Computed values

We ran DFT-r2SCAN on Li2BaI4 in I422 and found that its shear modulus is 10 GPa and its Young's modulus is 25 GPa.
We ran DFT-r2SCAN on YCu in I41/amd and found that its shear modulus is 14.9 GPa and its Young's modulus is 41.7 GPa.
When GdAsO3 in Cm is calculated with DFT-r2SCAN, the shear modulus is 30 GPa and the Young's modulus is 75 GPa.
We ran DFT-r2SCAN on TiCrAs in P-62m and found that its shear modulus is 73 GPa and its Young's modulus is 182 GPa.